DFT results

r²SCAN-D4//ωB97X-D3(BJ) gives the gas-phase ion-pair formation e⁻ + AsH2Me → AsHMe⁺ + H⁻ + e⁻ (remark: not checked against measurements) a thermochemical threshold at 0 K of 11.01 eV. ωB97M-V//ωB97X-D3(BJ) gives the electron-impact fragmentation of CoOBr₂ gas into the cation CoBr₂⁺ and the atomic anion O⁻ (remark: not checked against measurements; unsure, as CCSD(T) disagrees; a ground state's spin is unsure) a thermochemical threshold at 0 K of 10.35 eV. B2GP-PLYP-D3(BJ)//ωB97X-D3(BJ) predicts that the gas-phase dissociative ionization e⁻ + InCl2(NMe3) → InCl2 + NMe3⁺ + 2 e⁻ (remark: not checked against measurements) has a thermochemical threshold at 0 K of 8.91 eV. CCSD(T)//ωB97X-D3(BJ) gives the gas-phase dissociative ionization e⁻ + BCl2(OH) → BCl2⁺ + OH + 2 e⁻ (remark: not checked against measurements) a thermochemical threshold at 0 K of 13.64 eV. B2GP-PLYP-D3(BJ)//ωB97X-D3(BJ) gives dissociative electron capture by gaseous ZnCl₂(CO) to give ZnCl(CO) + Cl⁻ (remark: not checked against measurements; a ligand is only loosely held, with no true bond) a thermochemical threshold at 0 K of 0.90 eV. PBE0-D3(BJ)//ωB97X-D3(BJ) gives the electron-impact fragmentation of TaH₂Cl₂ gas into the cation TaH₂Cl⁺ and the atomic anion Cl⁻ (remark: not checked against measurements) a thermochemical threshold at 0 K of 9.23 eV. B2GP-PLYP-D3(BJ)//ωB97X-D3(BJ) gives the gas-phase dissociative ionization e⁻ + GeF3(OH) → GeF3 + OH⁺ + 2 e⁻ (remark: not checked against measurements) a thermochemical threshold at 0 K of 17.35 eV. CCSD(T)//ωB97X-D3(BJ) gives the gas-phase dissociative electron attachment e⁻ + Se(NH2)(OiPr) → Se(NH2) + OiPr⁻ (remark: not checked against measurements) a thermochemical threshold at 0 K of 0.58 eV. B2GP-PLYP-D3(BJ)//ωB97X-D3(BJ) predicts that the electron-impact fragmentation of SnCl₃I gas into the cation SnCl₃⁺ and the atomic anion I⁻ (remark: not checked against measurements) has a thermochemical threshold at 0 K of 8.22 eV. PBE0-D3(BJ)//ωB97X-D3(BJ) predicts that the gas-phase dissociative electron attachment e⁻ + TaCl(NMe2) → TaCl⁻ + NMe2 (remark: not checked against measurements; a ground state's spin is unsure) has a thermochemical threshold at 0 K of 3.08 eV. r²SCAN-D4//ωB97X-D3(BJ) gives the gas-phase dissociative electron attachment e⁻ + BHMe → BH + CH3⁻ (remark: not checked against measurements) a thermochemical threshold at 0 K of 4.04 eV. r²SCAN-D4//ωB97X-D3(BJ) predicts that dissociative electron capture by gaseous FeOF to give FeF + O⁻ (remark: not checked against measurements; a ground state's spin is unsure) has a thermochemical threshold at 0 K of 3.41 eV. PBE0-D3(BJ)//ωB97X-D3(BJ) gives the gas-phase ion-pair formation e⁻ + TaCl5(NCMe) → TaCl4(NCMe)⁺ + Cl⁻ + e⁻ (NCMe: acetonitrile) (remark: not checked against measurements) a thermochemical threshold at 0 K of 6.47 eV. CCSD(T)//ωB97X-D3(BJ) gives the gas-phase dissociative ionization e⁻ + TiEtCl3 → TiEtCl2 + Cl⁺ + 2 e⁻ (remark: not checked against measurements; some of this molecule's thresholds have a large triples correction) a thermochemical threshold at 0 K of 17.26 eV. PBE0-D3(BJ)//ωB97X-D3(BJ) gives dissociative electron capture by gaseous GaHCl to give GaH + Cl⁻ (remark: not checked against measurements) a thermochemical threshold at 0 K of -0.51 eV. PBE0-D3(BJ)//ωB97X-D3(BJ) predicts that the reaction Al(OH)₃(g) + e⁻ → Al(OH)₂(g) + OH⁻(g) (remark: not checked against measurements) has a thermochemical threshold at 0 K of 3.68 eV. B2GP-PLYP-D3(BJ)//ωB97X-D3(BJ) predicts that the gas-phase dissociative ionization e⁻ + AsH2(OEt) → AsH(OEt)⁺ + H + 2 e⁻ (remark: not checked against measurements) has a thermochemical threshold at 0 K of 10.62 eV. r²SCAN-D4//ωB97X-D3(BJ) gives the gas-phase ion-pair formation e⁻ + Mo(NtBu)F2 → MoF2⁻ + NtBu⁺ (rearranged) + e⁻ (remark: not checked against measurements; a ground state's spin is unsure) a thermochemical threshold at 0 K of 9.41 eV. B2GP-PLYP-D3(BJ)//ωB97X-D3(BJ) gives the gas-phase DEA channel SnCl₂(OH₂) + e⁻ → SnCl₂⁻ + H₂O (remark: not checked against measurements) a thermochemical threshold at 0 K of -0.94 eV. PBE0-D3(BJ)//ωB97X-D3(BJ) predicts that the gas-phase dissociative electron attachment e⁻ + GaH2(NEtMe) → GaH2⁻ + NEtMe (remark: not checked against measurements) has a thermochemical threshold at 0 K of 2.14 eV. ωB97M-V//ωB97X-D3(BJ) predicts that the electron-impact fragmentation of TaO(OH) gas into the cation Ta(OH)⁺ and the atomic anion O⁻ (remark: not checked against measurements; spin-contaminated; a ground state's spin is unsure) has a thermochemical threshold at 0 K of 13.47 eV. B2GP-PLYP-D3(BJ)//ωB97X-D3(BJ) predicts that the gas-phase ion-pair formation e⁻ + n-C4H10 → C2H5⁺ + C2H5⁻ + e⁻ (parent molecule: butane) (remark: not checked against measurements) has a thermochemical threshold at 0 K of 12.01 eV. ωB97M-V//ωB97X-D3(BJ) predicts that the gas-phase dissociative ionization e⁻ + GaMe3(SMe2) → GaMe3⁺ + Me2S + 2 e⁻ (remark: not checked against measurements) has a thermochemical threshold at 0 K of 9.11 eV. B2GP-PLYP-D3(BJ)//ωB97X-D3(BJ) predicts that the gas-phase dissociative electron attachment e⁻ + SnCl3(OEt) → SnCl3⁻ + OEt (remark: not checked against measurements; a structure keeps a stray imaginary mode) has a thermochemical threshold at 0 K of -1.02 eV.